Simulation summary

Compound	Space group	System	Theory	Debye characteristic temperature from elastic data [K]
monoclinic Al$_2$F$_8$Hf	C2/m, No. 12	on the lattice of HfGa2F8	r²SCAN	368.9
cubic Co$_2$MgTa	Fm$\bar{3}$m, No. 225	on the lattice of MgZrCo2	PBEsol	383.1
tetragonal As$_4$Pt$_4$Zr$_3$	I$\bar{4}$2m, No. 121	-	r²SCAN	255.8
Ca2CdO3	Immm	on the lattice of Ca2MgO3	PBEsol	554.5